First-principles data

[r2SCAN] orthorhombic ZnPdSc [Cmcm, #63]: ħΩ_p = 4.9 eV, Fermi-surface rms of the electron group velocity = 0.55 ×10⁶ m/s, ω_log = 15 meV, coupling-weighted RMS phonon energy = 18 meV, EPC constant λ × second moment of the phonon energy ⟨ω²⟩ = 110 meV², phonon energy ħω where cumulative λ(ω) reaches λ/2 = 15 meV
[PBEsol] Co20Al3B6 [Fm-3m]: majority-spin plasma energy = 1.4 eV, λep for majority-spin carriers = 0.15, majority-spin transport electron-phonon coupling constant = 0.16, minority-spin plasma energy = 1.3 eV, minority-spin DOS at EF = 0.85 per eV per atom, EPC constant λ for minority-spin electrons = 0.63
[PBEsol] MnCoSi [P-62m]: majority-spin plasma energy = 2.5 eV, majority-spin DOS at EF = 0.32 per eV per atom, λep for majority-spin carriers = 0.38, majority-spin transport electron-phonon coupling constant = 0.41, minority-spin plasma energy = 1.9 eV, minority-spin DOS at EF = 0.44 per eV per atom
[PBEsol with spin–orbit coupling] monoclinic Pt3Si [C2/m, #12]: ħΩ_p = 1.7 eV, Fermi-surface rms of the electron group velocity = 0.37 ×10⁶ m/s, DOS at EF summed over both spin channels = 0.12 per eV per atom, λ = 0.09, transport electron-phonon coupling constant = 0.09, phonon energy at which the cumulative transport electron-phonon coupling reaches half its total = 12 meV